Calculated properties

8H-SiC in P63mc, -3% uniaxial strain along [1-100] by GFN1-xTB (tight binding) → energy difference ΔE with respect to the unstrained lattice 11.45 meV per atom, tension-positive uniaxial stress -10.82 GPa
Be1 Cd1 Hg1 S4 Zn1 in Pm by PET-MAD-S 1.6 (machine-learned potential) (remark: without LO-TO splitting) → maximum zone-center phonon frequency (no LO-TO splitting) 522 cm⁻¹